Calculations on the recoil ejection of AlCl from the surface of surface obtained by adding 4.8 Cl atoms per nm² to bare Al(111) (kick along the outward normal to the group fragment of 1 Al and 1 Cl as a whole, which has 3 Al-Cl bonds to the surface and whose Al lies 2.08 Å below the highest atom, 0.83 nm² cell at 0 K) with r2SCAN meta-GGA yield a mean d_Al-Cl to the surface prior to the kick of 2.18 Å, a d(Al-Cl) within the group, prior to the kick of 2.08 Å, a net Bader charge on the group before the kick of 1.59 e, a net atomic charge from Bader analysis of the Al atom about to be kicked of 2.38 e and a mean Bader charge ⟨q_Cl⟩ of its bonding partners before the recoil of -0.84 e.